Simulation summary

When a neutral La self-interstitial (Laᵢ) in La₄Rh₃ [I4̄3d, #220] (28-atom host supercell) is calculated with vdW-DF3-opt2 (remark: doubtful: the average over energy may be far from the value at the Fermi level itself, and can even change the other way), the electronic density of states near the Fermi level (within about 0.4 eV) is 0.746 states/eV per atom.

When Ti3Ru2Sn3 [P-62m] is calculated with AM05, the electronic density of states near the Fermi level (within about 0.4 eV) is 0.590 states/eV per atom.